First-principles data

r²SCAN+D3(BJ) gives SnPtS₂Se₂ [P3m1, #156] (+2.4% uniaxial strain along [1-100], other dimensions held) a calculated band gap of 0.52 eV.
PBEsol predicts that ScLuAl₂O₆ [P-3m1, #164] (at 5 GPa) has a calculated band gap of 4.12 eV.
LDA predicts that MoPt [P4/mmm, #123] has a calculated band gap of 0.00 eV.
HSE06@PBE predicts that Pb2ZrHfO6 [Pmm2] (+2% biaxial strain in the (001) plane, other dimensions held) has a calculated band gap of 3.19 eV.